(001) MnP-type PdGe surface (space group Pnma), 9.5 Å thick film / DFT-PBEsol / electron work function: 4.6 eV
In3GaP2Sb2 (space group Fmm2) / DFT-PBEsol / ΔE_mix vs. P-4m2 Ga2PSb and P-4m2 In2PSb: 5.937 meV per atom
Mg2Sc (space group P63/mmc), Al_Mg, 25% Al substitution / DFT-PBEsol / N(E) within ~0.4 eV of EF: 0.951 states/eV per atom
(001) anatase-type ZrO2 surface, 10.8 Å thick film / DFT-PBE / average nearest-neighbour interatomic distance: 2.078 Å / slab thickness d between the centres of the outermost atoms: 9.056 Å / minimum distance between any two atoms: 2.072 Å
B2 FeRh / RPBE / net magnetic moment μ: 2.1 Bohr magnetons per atom [experiment: saturation moment per atom = 1.85 μB (CsCl-type, polycrystal, 52.0 at.% Rh; high-temperature ferromagnetic phase, extrapolated to 0 K, magnetization)]
PdPt5Ge3 (space group Amm2), (010) surface, 5.8 Å film / DFT-PBEsol / surface energy γ: 1.6 J/m²
(11-20) CoRhAl surface (space group P3m1), 5.4 Å thick film / revPBE / N(E) within ~0.2 eV of EF: 1.235 states/eV per atom / spin polarisation in the vicinity of the Fermi level: -52.58 % / largest atomic spin magnetic moment: 1.616 μ_B
Al5GaN6 (space group P31m) / DFT-PBEsol / ΔEf: -1.3 eV/atom